Calculated properties

Within GGA-PBEsol, substitutional Sr on the Ba site (site 2 of 2) in trigonal Ba₃Cu₄P₄ (space group P3̄m1) (sublattice concentration 1/9) is found to have a density of states within about 0.4 eV of the Fermi level of 0.438 states/eV per atom.
Within r²SCAN, orthorhombic TiMo (space group Pmmn) is found to have a density of states within about 0.4 eV of the Fermi level of 0.950 states/eV per atom.
Ca substituting for Y (6-fold site) in YNi3Ga2 (space group P6/mmm) (1 in 6) was studied in r²SCAN, where its density of states within about 0.4 eV of the Fermi level equals 0.511 states/eV per atom.
A neutral Au-on-In antisite (site 1 of 2) in Zr4AuIn3 (space group P4/mmm) (32-atom cell) was studied in DFT-LDA, where its density of states within about 0.4 eV of the Fermi level equals 0.753 states/eV per atom.
Within HISS, a neutral Nb vacancy (site 1 of 2) in triclinic Nb₂WMoSe₈ (space group P1) (supercell of 24 atoms) (remark: doubtful: the cells may differ in a second way, such as a distortion that only some of them made, so their differences needn't come from the stated change) is found to have a density of states within about 0.4 eV of the Fermi level of 0.254 states/eV per atom.
Ag5Sn (space group C2/m) was studied in WC, where its density of states within about 0.4 eV of the Fermi level equals 0.267 states/eV per atom.
Substitutional Te on the S site (6-fold site) in ikunolite (Bi₄S₃) (space group R3̄m) (sublattice concentration 1/12) was studied in vdW-DF-cx, where its density of states within about 0.4 eV of the Fermi level equals 0.205 states/eV per atom.
Within HSEsol, HfTi6SiC4 (space group P-6m2) is found to have a density of states within about 0.4 eV of the Fermi level of 0.312 states/eV per atom.
A neutral Ag vacancy (site 3 of 3) in monoclinic Ag₃In (space group C2/m) (supercell of 32 atoms) was studied in HISS, where its density of states within about 0.4 eV of the Fermi level equals 0.267 states/eV per atom.
Within HSE03+SOC, monoclinic WTlOBr₄ (space group C2/m) is found to have a density of states within about 0.4 eV of the Fermi level of 0.428 states/eV per atom.
Within HSE, substitutional Bi on the Ca site in orthorhombic CaTi₂O₄ (space group Cmcm) (sublattice concentration 1/6) is found to have a density of states within about 0.4 eV of the Fermi level of 0.114 states/eV per atom.
Hf substituting for Ca in CaTiNbIr2 (space group I-4m2) (1 in 5) was studied in GGA-PBEsol, where its density of states within about 0.4 eV of the Fermi level equals 0.656 states/eV per atom.
orthorhombic WMoGe₂Si₂ (space group Amm2) was studied in GGA-PBEsol, where its density of states within about 0.4 eV of the Fermi level equals 0.189 states/eV per atom.
Within GGA-PBEsol, substitutional Zn on the In site (site 2 of 8) in trigonal In₈N₅As₃ (space group P3m1) (sublattice concentration 1/24) is found to have a density of states within about 0.4 eV of the Fermi level of 0.110 states/eV per atom.
Within DFT-LDA, orthorhombic Ir₈Ag₅Rh (space group Amm2) is found to have a density of states within about 0.4 eV of the Fermi level of 0.921 states/eV per atom.
Ta2Mn (space group I4/mmm) was studied in r²SCAN, where its density of states within about 0.4 eV of the Fermi level equals 0.393 states/eV per atom.
A neutral Ge vacancy (5-fold site) in Ca2Cu4AlGe3 (space group P-4m2) (30-atom cell) was studied in HSE, where its density of states within about 0.4 eV of the Fermi level equals 0.325 states/eV per atom.
Within vdW-DF2, a neutral Zr vacancy in tetragonal ZrTi₂N₃ (space group I4/mmm) (supercell of 30 atoms) is found to have a density of states within about 0.4 eV of the Fermi level of 0.367 states/eV per atom.
Within r²SCAN, substitutional Ga on the Co site (next to 8 Co) in rhombohedral Fe₃Co₅ (space group R3̄m) (sublattice concentration 1/20) is found to have a density of states within about 0.4 eV of the Fermi level of 0.566 states/eV per atom, a spin polarisation near the Fermi level of -53.84 % and a largest spin moment on one atom of 3.091 μB.
Within optB88-vdW, Ba2Ga3Si (space group Fmmm) is found to have a density of states within about 0.4 eV of the Fermi level of 0.491 states/eV per atom.
Within rVV10, cubic ordered Hf₀.₅Ti₀.₅Al₂ (space group F4̄3m) is found to have a density of states within about 0.4 eV of the Fermi level of 0.440 states/eV per atom.
V substituting for Ti in TiW2 (space group Fd-3m) (1 in 8) was studied in r2SCAN-L, where its density of states within about 0.4 eV of the Fermi level equals 0.538 states/eV per atom.
Within r2SCAN+SOC, substitutional Au on the Zn site (site 4 of 5) in tetragonal Ba₂Zn₇Al (space group P4̄m2) (14.3% Au-doped) is found to have a density of states within about 0.4 eV of the Fermi level of 0.554 states/eV per atom.
Within optB86b-vdW, substitutional Au on the Ni site in hexagonal Y₅NiPb₃ (space group P6₃/mcm) (sublattice concentration 1/4) is found to have a density of states within about 0.4 eV of the Fermi level of 0.777 states/eV per atom.